Formula	Space group	Method	Remark	Result
Ag2ZnSnTeS3	Cm	HSE06	with spin-orbit coupling	energy above the convex hull of competing phases 51 meV per atom
rubidium gold sulfide RbAuS3	C2/c	r²SCAN+rVV10	with spin-orbit coupling	energy above the convex hull of competing phases 46 meV per atom
Rb2Te3O7	P-1	r2SCAN	-	energy above the convex hull of competing phases 36 meV per atom
AuScO2	R-3m	r2SCAN	with spin-orbit coupling	energy above the convex hull of competing phases 32 meV per atom
sodium silver tin oxide Na3AgSn2O6	C2/m	r²SCANh	with spin-orbit coupling	energy above the convex hull of competing phases 41 meV per atom
Re3Fe	P63/mmc	r2SCAN	with spin-orbit coupling	energy above the convex hull of competing phases 87 meV per atom
Rb-Pb-Sn compound RbPb2Sn2	I4/mmm	r²SCAN+rVV10	with spin-orbit coupling	energy above the convex hull of competing phases 48 meV per atom
Mg-Tl compound Mg7Tl2	P-31m	r2SCAN	with spin-orbit coupling	energy above the convex hull of competing phases 54 meV per atom
Sr-Ni-Pd-Bi compound SrNiPdBi2	P21/m	r²SCAN+rVV10	with spin-orbit coupling	energy above the convex hull of competing phases 67 meV per atom
titanium tin oxide TiSn2O4	P42/mbc	r²SCANh	with spin-orbit coupling	energy above the convex hull of competing phases 42 meV per atom
zirconium nitride Zr6N5	C2/m	r2SCAN	-	energy above the convex hull of competing phases 24 meV per atom; cohesive energy of the solid 7.05 eV atom⁻¹; density of states at the Fermi level 0.35 per eV per atom
cesium thallium magnesium bromide Cs2TlMgBr6	Fm-3m	r²SCAN+rVV10	-	energy above the convex hull of competing phases 62 meV per atom
Pd2SbPo	P-6m2	r²SCAN+rVV10	with spin-orbit coupling	energy above the convex hull of competing phases 52 meV per atom
ordered SnTe0.8S0.2	R3m	HSE06+D3	with spin-orbit coupling	energy above the convex hull of competing phases 32 meV per atom
Aurivillius-phase barium bismuth tantalate	I4/mmm	HSE06	with spin-orbit coupling	energy above the convex hull of competing phases 47 meV per atom
thulium platinum germanide TmPtGe2	Immm	r2SCAN	with spin-orbit coupling	energy above the convex hull of competing phases 41 meV per atom